First-principles data

[DFT (r2SCAN)] NaPd (space group Pm-3m): formation energy per atom = 0.06 eV atom⁻¹
[DFT (r2SCAN)] TiMoB4 (space group P6/mmm): formation energy per atom = -0.71 eV atom⁻¹
[DFT (r2SCAN)] NaAg2 (space group Fd-3m): formation energy per atom = -0.07 eV atom⁻¹
[DFT (r2SCAN)] CaBeF4 (space group I41/a): formation energy per atom = -3.89 eV atom⁻¹
[r²SCAN+rVV10] NaGaSe2 (space group Fdd2): formation energy per atom = -1.00 eV atom⁻¹
[DFT (r2SCAN)] Li4NpO5 (space group I4/m): formation energy per atom = -2.63 eV atom⁻¹
[DFT (r2SCAN)] Y4NiZn3 (space group Im-3m): formation energy per atom = -0.35 eV atom⁻¹
[DFT (PBEsol)] CaRh2As2 (space group I4/mmm): formation energy per atom = -0.78 eV atom⁻¹